CO on the clean rutile SnO₂(110) surface (non-dissociative adsorption, θ = 0.78 nm⁻²) was studied in r2SCAN+rVV10 (remark: electrons probably enter the slab's conduction band, so it's sensitive to the cell and method; a lower structure may have been missed; depends on the slab's thickness; a bond of the surface opens), where its E_ad (negative values indicate attraction to the surface) equals -0.67 eV.
Within optB88-vdW//rev-vdW-DF2, SiH₃F on Si-terminated Mo₅Si₃(110) (remark: the same calculation in rev-vdW-DF2 missed its lab check) is found to have an adsorption energy, with more negative values meaning stronger binding of -1.13 eV and a ΔE_f (vs. HF(g), SiH₄(g), H₂(g)) of -2.29 eV.
CO adsorbed on Si-terminated tetragonal WSi2(112) was studied in optB88-vdW//rev-vdW-DF2 (remark: the same calculation in rev-vdW-DF2 missed its lab check), where its adsorption energy, with more negative values meaning stronger binding equals -0.82 eV and its ΔE_f (vs. CH₄(g), H₂O(g), H₂(g)) equals 1.81 eV.
Within HSE06-D3//r2SCAN+rVV10, AlCl₃/GaN(0001) with OH and H₂O on the top-layer Ga atoms in a 3:1 ratio (non-dissociative adsorption, θ = 0.95 nm⁻²) (remark: not checked against measurements; the slab has an unscreened polarization field; counts from the monomer, though the vapour can be largely dimers; the surface is metastable, as it has a lower form; a bond of the surface opens) is found to have an E_ad (negative values indicate attraction to the surface) of -3.05 eV.
Within HSE06-D3//r2SCAN+rVV10, RuO₄ adsorbed on Si-CH₃-terminated a-SiO₂ (4.1 Si-CH₃ nm⁻²) (non-dissociative adsorption, θ = 0.69 nm⁻²) (remark: not checked against measurements; one small patch, and a learned potential made the glass; at best metastable, as a reacted form is lower in r2SCAN+rVV10) is found to have an E_ad (negative values indicate attraction to the surface) of -0.65 eV.
acetic acid adsorbed on W(110), with half a layer of O in threefold hollows (2×1) (non-dissociative adsorption, θ = 0.88 nm⁻²) was studied in vdW-DF2 (remark: not checked against measurements), where its E_ad (negative values indicate attraction to the surface) equals -0.84 eV.
Within vdW-DF2, BF₃ adsorbed on the bare (111) facet of Rh (non-dissociative adsorption, θ = 1.01 nm⁻²) (remark: the same calculation in r2SCAN+rVV10 missed its lab check) is found to have an E_ad (negative values indicate attraction to the surface) of -0.21 eV.
Within HSE06-D3//r2SCAN+rVV10, SiH₂Cl₂ on fluorinated rutile TiO₂(110) (5.2 terminal F and 5.2 bridging F per nm²) (non-dissociative adsorption, θ = 0.87 nm⁻²) (remark: not checked against measurements; depends on the slab's thickness; the surface is metastable, as it has a lower form; at best metastable, as a reacted form is lower in r2SCAN+rVV10) is found to have an E_ad (negative values indicate attraction to the surface) of -0.47 eV.
ZnCl₂ on am-InGaZnO₄ with a surface OH concentration of 6.9×10¹⁴ cm⁻² (non-dissociative adsorption, θ = 0.86 nm⁻²) was studied in HSE06-D3//r2SCAN+rVV10 (remark: not checked against measurements; one small patch, and a learned potential made the glass; the surface is metastable, as it has a lower form; a bond of the surface opens), where its E_ad (negative values indicate attraction to the surface) equals -2.25 eV.
Within RPA@PBEsol//r2SCAN+rVV10, SiH3(NMe2) adsorbed on Si(100)-(2×1), with one OH and one H on each dimer, and every OH on the same side of the row (non-dissociative adsorption, θ = 0.85 nm⁻²) (remark: not checked against measurements) is found to have an E_ad (negative values indicate attraction to the surface) of -0.47 eV.
RuO₄ on the chlorinated (1̄11) surface of monoclinic HfO₂, carrying 2.3 terminal and 6.9 bridging Cl per nm² (non-dissociative adsorption, θ = 0.76 nm⁻²) was studied in r2SCAN+rVV10 (remark: not checked against measurements), where its E_ad (negative values indicate attraction to the surface) equals -0.38 eV.
Within HSE06-D3//r2SCAN+rVV10, H-capped diamond(111) (one H on every first-layer C) with adsorbed SiH₄ (non-dissociative adsorption, θ = 1.14 nm⁻²) (remark: not checked against measurements) is found to have an E_ad (negative values indicate attraction to the surface) of -0.21 eV.
(CH3)3CNH2 adsorbed on Ru(0001) precovered with 2.5 acac per nm² (1.59 nm² cell, acac: acetylacetonate) was studied in RPBE//rev-vdW-DF2 (remark: the same calculation in rev-vdW-DF2 missed its lab check on clean surfaces), where its adsorption energy, with more negative values meaning stronger binding equals 1.03 eV.
H2O adsorbed on Ni-terminated δ-Ni2Si(100) (axes b < a < c) was studied in r2SCAN+rVV10//rev-vdW-DF2 (remark: the same calculation in rev-vdW-DF2 missed its lab check), where its adsorption energy, with more negative values meaning stronger binding equals -0.81 eV.
Within r2SCAN+rVV10, PhSH adsorbed on amorphous Si2N2O with 1.7 NH2, 3.4 OH and 3.4 NH per nm² (coverage 0.85 per nm², intact) (remark: not checked against measurements; one small patch, and a learned potential made the glass; the surface is metastable, as it has a lower form) is found to have an E_ad (negative values indicate attraction to the surface) of -0.76 eV.
Within r2SCAN+rVV10, Cr(CO)₆ on clean C54-TiSi₂(001) (non-dissociative adsorption, θ = 0.64 nm⁻²) (remark: not checked against measurements; the thin slab distorts; the surface is metastable, as it has a lower form) is found to have an E_ad (negative values indicate attraction to the surface) of -2.81 eV.